Computed values

Compound	Case	Method	Remark	Isotropic ¹⁷O hyperfine coupling a [MHz]	Axial ¹⁷O hyperfine coupling b (A∥ = a + 2b) [MHz]	Quadrupole coupling eQVzz/h of ¹⁷O [MHz]	Net spin on the atom (in its Voronoi cell) [electrons]
alpha-Al2O3	hydrogen-germanium pair (H_i–Ge_Al), charge +1, spin 1/2, about C1 symmetry, nucleus: O with 3 Al at 1.84 to 1.96 Å and 1 Ge at 1.94 Å, 1.94 Å from the atom with the most spin	PBEsol on HSE06 geometries	this charge is never the stable one	-133	-19.6	2.82	0.124